DFT results

When Mo(110) on Sr-ended SrHfO3(101) (orthorhombic perovskite structure) is calculated with r²SCAN+rVV10 (remark: this method failed a lab check: a work of adhesion's change between two substrates), the interfacial work of separation is 1.09 J m⁻², the W_adh (upper limit 2 × metal surface energy) is 1.09 J m⁻² and the wetting angle is 133 deg.
We ran r²SCAN+rVV10 on a film of cubic Cs2TeCl6(100) on tetragonal Ca4Sb2O(001) and found that its interfacial work of separation is 0.186 J m⁻², its shortest distance across the interface is 2.95 Å and its interface dipole Δ is -1.06 eV.